Simulation summary

## monoclinic Tl2WO2F4 (C2, No. 5)
r²SCAN+rVV10 results
shear modulus: 12 GPa
Young's modulus: 34 GPa

## KTi4As5 (P-6m2)
DFT (r2SCAN) results
net moment: 0.00 μB per atom